Computed values

DFT (r2SCAN) gives TaW₂Pd (001) in P4/mmm, #123 a surface formation energy of 2.01 J m-2.